- CrBO3 (R-3c): PBE bulk modulus 192 GPa
- VW4C4N (Pmm2, orthorhombic): r²SCAN bulk modulus 388 GPa